Simulation summary

bare Pt(111), one impact of a neutral 14.3 eV Xe atom, incident at 45° from the normal, on a line that passes 1.08 Å from Pt at the top and 1.87 Å from Pt at the top, slab at 0 K
functional: r2SCAN molecular dynamics
remark: not checked against measurements; one trajectory, not a mean
number of ruptured substrate bonds in the final configuration: 0.00

bare (100) face of W, one impact of a neutral 8 eV He atom, incident along the normal, on a line that passes 1.45 Å from W at the top and 1.35 Å from W 1.5 Å below the top, slab at 0 K
functional: r2SCAN molecular dynamics
remark: not checked against measurements; one trajectory, not a mean
number of ruptured substrate bonds in the final configuration: 0.00